Simulation summary

IrPd₂Sn₄ in R3̄m, rhombohedral was studied in PET-OMat-S (machine-learned potential), where its arithmetic mean of the Voigt and Reuss shear moduli equals 29.56 GPa, its isotropic Young's modulus in the Voigt–Reuss–Hill (VRH) scheme equals 80.16 GPa, its C11 equals 127.2 GPa, its C12 equals 92.86 GPa, its C13 equals 62.19 GPa and its C33 equals 145.5 GPa.
Within MACE-MPA-0 (machine-learned potential), PbFe₂HfO₆ in Pmn2₁, orthorhombic (remark: not the ground state) is found to have an arithmetic mean of the Voigt and Reuss shear moduli of 61.15 GPa, an isotropic Young's modulus in the Voigt–Reuss–Hill (VRH) scheme of 162.7 GPa, a Poisson's ratio ν_H in the Hill approximation of 0.330, a longitudinal sound velocity v_l (polycrystalline) of 5.434 km/s, a polycrystalline transverse sound velocity of 2.735 km/s and a Debye temperature from elastic constants of 398.2 K.